Simulation summary

[HSE06] Pd2Pt3Zn4(10-10) surface [P-3m1], 11.1 Å film: calculated band-gap energy = 0.0 eV
[HSE03] Au4Sc [I4/m]: calculated band-gap energy = 0.0 eV
[HSE03] Ag9Cu [P4/mmm]: calculated band-gap energy = 0.0 eV
[HSE06] RhZnSn [F-43m], (110) surface, 4.3 Å film: calculated band-gap energy = 0.0 eV
[PBEsol] C3V4(10-11) surface [R-3m], 12.5 Å film: calculated band-gap energy = 0.0 eV
[PBEsol] K3NiO2 [P42/mnm], (100) surface, 12.0 Å film: calculated band-gap energy = 0.0 eV
[HSE06] AsLiSn(10-11) surface [R-3m], 7.2 Å film: calculated band-gap energy = 0.8 eV
[r²SCAN] La3ZnN, (11-20) film, about 11 Å thick (on the ordered crystal's own axes): calculated band-gap energy = 0.0 eV
[HSE06] Fe8Si [I4/mmm], (101) surface, 9.3 Å film: calculated band-gap energy = 0.0 eV
[HSE06] ordered GaP0.6Sb0.4(010) surface [Imm2], 10.1 Å film: calculated band-gap energy = 1.1 eV
[evGW@r²SCAN] ordered Bi2Sn0.5Si0.5O5 [Cm]: calculated band-gap energy = 3.9 eV
[TASK] Ga2AlP3 [C222]: calculated band-gap energy = 2.4 eV
[HSE06] Li4Si2Se3S3 [P1]: calculated band-gap energy = 3.4 eV
[r²SCAN] Ca3Mg2AgTl6Al3 [F222]: calculated band-gap energy = 0.0 eV
[SOGGA] AlFeMnW(110) surface [F-43m], 6.2 Å film: calculated band-gap energy = 0.0 eV
[LDA] Sc4SnGeN [Cmcm]: calculated band-gap energy = 0.0 eV